Crystal & Space group & System & Method & Remark & Result \\
\hline
InGaZnO4 & P2/m & Al on Zn's site next to a vacancy of Zn, Ga and Zn ordered in rows, charge -1, atom: O with 1 Al at 1.82 Å and 2 Ga at 1.93 to 1.94 Å, 1.8 Å from the defect & HSE06 ΔSCF on r2SCAN geometries & such values missed their lab check & core-level O 1s binding-energy shift (relative to the same site in the perfect crystal) -0.35 eV; core-level O 1s binding-energy shift (relative to the mean over O's sites in the perfect crystal) -0.08 eV \\
HfO$_2$ film on the GaN(0001) substrate & - & O atom (bonded to 1 Ga at 1.90 Å and 3 Hf at 2.10 to 2.49 Å; 0.9 Å into the amorphous HfO2 from the interface at the Ga face (0001) of GaN) in a stack & HSE06 ΔSCF & atoms' shifts narrowly missed their lab check; one small model of the interface & core-level O 1s binding-energy shift (relative to the mean line inside the amorphous HfO2) 0.43 eV \\
amorphous ZrO2 on amorphous SiO2 & - & O atom (bonded to 2 Si at 1.63 Å with an angle of 130°; 5.9 Å into the amorphous SiO2 from the interface) in a stack & PBEsol ΔSCF on HSE06 geometries & atoms' shifts narrowly missed their lab check; one small model of the interface; includes this model's interface dipole & core-level O 1s binding-energy shift (relative to the mean line inside the amorphous ZrO2) 1.99 eV; initial-state part of the O 1s shift (relative to the mean line inside the amorphous ZrO2) 0.22 eV; final-state (screening) part of the O 1s shift (relative to the mean line inside the amorphous ZrO2) 1.77 eV \\
amorphous SiO$_2$ with 4.1 OH groups/nm² & - & O atom (in a molecule with no bond to the surface; bonded to 2 H; accepting an H bond from O, donating an H bond to O) of intact adsorbed H2O, coverage 0.69 per nm² & PBEsol ΔSCF on r2SCAN+rVV10 geometries & not checked against measurements; one small patch, and a learned potential made the glass; the surface is metastable, as it has a lower form & core-level O 1s binding-energy shift (relative to O bonded to 2 H in gaseous H2O) -0.81 eV \\
amorphous Al$_2$O$_3$/amorphous In$_3$GaZn$_2$O$_8$ heterostructure & - & mean line of the regular O atoms inside the amorphous Al2O3 in a stack & r2SCAN ΔSCF on HSE06 geometries & one small model of the interface; includes this model's interface dipole & core-level O 1s binding-energy shift (relative to the mean line inside the amorphous In3GaZn2O8) 0.97 eV \\
layer of (001)-oriented m-HfO$_2$ with an amorphous SiO$_2$ underlayer & - & O atom (bonded to 2 Si at 1.63 Å with an angle of 135°; 4.0 Å from the defect's centre; 4.5 Å into the amorphous SiO2 from the interface) at interstitial H (charge +1; 6.7 Å into the amorphous SiO2 from the interface) in a stack & r2SCAN ΔSCF on HSE06 geometries & atoms' shifts narrowly missed their lab check; one small model of the interface & core-level O 1s binding-energy shift (relative to the same atom without the defect) 0.77 eV \\
a-SiO$_2$ between two Mo(110) contacts (1.8 extra O/nm²) & - & O atom (bonded to 2 Si at 1.62 Å with an angle of 139°; 4.4 Å into the amorphous SiO2 from the electrode's outer plane) in a stack & PBEsol ΔSCF on r2SCAN geometries & atoms' shifts narrowly missed their lab check; one small model of the interface; the stack has a lower, rebuilt form; the shift's zero is unsure by a few tenths of an eV & core-level O 1s binding-energy shift (relative to the mean line 3 to 5.5 Å from the metal in the amorphous SiO2) 0.41 eV; initial-state part of the O 1s shift (relative to the mean line 3 to 5.5 Å from the metal in the amorphous SiO2) 0.23 eV; final-state (screening) part of the O 1s shift (relative to the mean line 3 to 5.5 Å from the metal in the amorphous SiO2) 0.18 eV \\
a-Ga-Zn-O (cation ratio Ga:Zn = 2:1) & - & O atom (neighbours Ga at 1.80 Å (which has 4 O), Zn at 1.90 Å (3 O), Zn at 1.93 Å (4 O); 2.47 Å from the defect) at interstitial H (charge -1; as H on metal; nearest metals Zn at 1.6 Å, Zn at 1.7 Å, Zn at 2.4 Å, Zn at 2.8 Å and Ga at 3.5 Å) & r2SCAN ΔSCF & not checked against measurements; a learned potential made the glass; usually not the lowest form at this charge; includes a lasting rearrangement of the glass; without the cell's charged background, about 0.2 eV higher per unit of positive charge & core-level O 1s binding-energy shift (relative to its element's mean in the defect-free film) -0.40 eV \\